DFT results

Calculations on a neutral rhodium vacancy (V_Rh) in Al₄Cu₂NiRh (Amm2) (periodic cell with 32 atoms) with r2SCAN yield a density of states within about 0.4 eV of the Fermi energy of 0.281 states/eV per atom.
Calculations on a tin-on-gallium substitution (Sn_Ga) in GaMg₃Ca₂ (R3̄m) (1 of 4 replaced) with OFR2 yield a density of states within about 0.4 eV of the Fermi energy of 0.597 states/eV per atom.
With r2SCAN, we obtain for Ag substituting for Ru (site 2 of 3) in Ru3Co6Cu5 (P3m1) (11.1% Ag) a density of states within about 0.4 eV of the Fermi energy of 0.768 states/eV per atom, a spin polarization ratio near the Fermi energy of -22.03 % and a largest local spin magnetic moment μ_spin of 1.939 μ_B.
Calculations on a tin-on-indium substitution (Sn_In) in InCo₂MnN (P2/m) (1 of 6 replaced) with r2SCAN (remark: not the ground state) yield a density of states within about 0.4 eV of the Fermi energy of 0.485 states/eV per atom, a spin polarization ratio near the Fermi energy of -45.97 %, a net magnetic moment of the simulation cell (spin only) of 30.9 μ_B and a largest local spin magnetic moment μ_spin of 3.057 μ_B.
With PBEsol, we obtain for NiCoY₂B₂N₂ (P4̄m2) a density of states within about 0.4 eV of the Fermi energy of 0.316 states/eV per atom.
With PBEsol, we obtain for a magnesium-on-calcium substitution (Mg_Ca) (12-fold site) in Zn₂Au₂Ca₃Sb₄ (P3̄m1) (1 of 9 replaced) a density of states within about 0.4 eV of the Fermi energy of 0.166 states/eV per atom.
With r2SCAN, we obtain for a neutral silver vacancy (V_Ag) (next to 12 Ag) in In₄Ag₅Au₃ (P3m1) (periodic cell with 48 atoms) a density of states within about 0.4 eV of the Fermi energy of 0.292 states/eV per atom.
Calculations on an indium-on-silicon substitution (In_Si) (site 2 of 3) in BaSi₆ (Cmcm) (1 of 36 replaced) with r2SCAN yield a density of states within about 0.4 eV of the Fermi energy of 0.302 states/eV per atom.
With MS-B86bl, we obtain for a neutral Pt-on-Cu antisite in Nb5Pt4Cu (P4/mmm) (40-atom cell) a density of states within about 0.4 eV of the Fermi energy of 0.679 states/eV per atom.
With r2SCAN, we obtain for a selenium-on-boron substitution (Se_B) in AlB2-type ScB₂ (P6/mmm) (1 of 16 replaced) a density of states within about 0.4 eV of the Fermi energy of 0.245 states/eV per atom.
Calculations on a boron-on-carbon substitution (B_C) (site 2 of 4) in W₅Nb₂C₇ (P6̄m2) (doped with 14.3% boron) with rVV10 yield a density of states within about 0.4 eV of the Fermi energy of 0.426 states/eV per atom.
Calculations on an indium substitutional (In_Ag) in hcp Ag (P6₃/mmc) (1 of 36 replaced) with GAM (remark: doubtful) yield a density of states within about 0.4 eV of the Fermi energy of 0.236 states/eV per atom.
Calculations on InSb-IV (Cmcm) with MN15-L yield a density of states within about 0.4 eV of the Fermi energy of 0.349 states/eV per atom.
Calculations on a sulfur-on-oxygen substitution (S_O) (next to 2 Ir) in Ir₂Ca₂O₇ (I4₁/amd) (1 of 28 replaced) with PBEsol yield a density of states within about 0.4 eV of the Fermi energy of 0.651 states/eV per atom.
Calculations on neutral gold on the calcium site (Au_Ca) in Ga₄Au₂YCa (Amm2) (periodic cell with 32 atoms) with BEEF-vdW yield a density of states within about 0.4 eV of the Fermi energy of 0.336 states/eV per atom.
With EV93, we obtain for an aluminum-on-nickel substitution (Al_Ni) in NiMn₅ (P6̄2m) (doped with 25% aluminum) a density of states within about 0.4 eV of the Fermi energy of 1.235 states/eV per atom.
With r2SCAN, we obtain for a tantalum-on-platinum substitution (Ta_Pt) in Pt₃V (Pm3̄m) (1 of 24 replaced) a density of states within about 0.4 eV of the Fermi energy of 0.848 states/eV per atom, a spin polarization ratio near the Fermi energy of 58.36 %, a net magnetic moment of the simulation cell (spin only) of 14.39 μ_B and a largest local spin magnetic moment μ_spin of 1.897 μ_B.
Calculations on a nickel-on-palladium substitution (Ni_Pd) in SnPdBaSi₂ (I4mm) (1 of 5 replaced) with HSE06 yield a density of states within about 0.4 eV of the Fermi energy of 0.293 states/eV per atom.
Calculations on Ge substituting for Sn in AgGaSn2 (P4/mmm) (5% Ge) with HISS (remark: doubtful) yield a density of states within about 0.4 eV of the Fermi energy of 0.301 states/eV per atom.
Calculations on a bromine-on-selenium substitution (Br_Se) (site 3 of 3) in Sc₆BSe₅ (C2/m) (1 of 15 replaced) with LDA yield a density of states within about 0.4 eV of the Fermi energy of 0.474 states/eV per atom.
Calculations on neutral magnesium on the zinc site (Mg_Zn) (3-fold site) in Zn₃ScMg (P2₁/m) (periodic cell with 40 atoms) with HSE06 yield a density of states within about 0.4 eV of the Fermi energy of 0.385 states/eV per atom.
Calculations on Pt4SSe3Te4 (Pm) with r²SCAN+rVV10 yield a density of states within about 0.4 eV of the Fermi energy of 0.296 states/eV per atom.
With HSE06, we obtain for ordered Mg₁.₅Zn₄.₅Al (Immm) a density of states within about 0.4 eV of the Fermi energy of 0.257 states/eV per atom.
With HSE06, we obtain for a silicon-on-tin substitution (Si_Sn) in SnCu₄Au (F4̄3m) (1 of 4 replaced) a density of states within about 0.4 eV of the Fermi energy of 0.274 states/eV per atom.